Simulation summary

| Formula | Symmetry | Theory | Result |
|---|---|---|---|
| AlZnSr2 | R3m | r2SCAN+rVV10 | minimum zinc–aluminum bond distance d_min 2.59 Å; minimum strontium–aluminum bond distance d_min 3.36 Å; minimum strontium–zinc bond distance d_min 3.36 Å |
| SnAuLa2 | Amm2 | r2SCAN | optical reflectivity R at 450 nm 47 %; optical reflectivity R at 550 nm 50 %; optical reflectivity R at 633 nm 49 %; optical reflectivity R at 650 nm 50 % |